According to r2SCAN, an In atom (bonded to 5 O; 3.91 Å from the defect) at an O vacancy (charge +2; the missing O was bonded to 1 Ga and 2 Zn; nearest metals Zn at 2.6 Å, Zn at 2.8 Å, Zn at 2.9 Å, Ga at 2.9 Å and Ga at 3.5 Å) in a-InGaZnO4 (remark: not checked against measurements; a learned potential made the glass; without the cell's charged background, about 0.2 eV higher per unit of positive charge; with the core hole its sign may differ) has an initial-state In 1s core-level binding energy shift relative to the In average in the defect-free film of -0.13 eV and an initial-state indium 1s core-electron binding energy minus that of the same atom without the defect of 0.07 eV.